AgCd2GaSe4 (I-42m, #121) by PET-OMAD-S (machine-learned potential) → formation energy from the elements -0.48 eV atom⁻¹
AgNi2AlO4 (I-42m, #121), +2.4% biaxial strain in the (110) plane, other dimensions held by PBEsol+U → maximum local spin moment 1.644 μ_B
Pb2SnBr6 (R-3m) by DFT-r2SCAN → computed band gap Eg 2.32 eV
GeAs4STe6 (P-3m1, #164), on the lattice of GeSb4STe6 by rVV10 → minimum optical phonon frequency ω_min at the Γ point (imaginary modes negative) -107.7 cm-1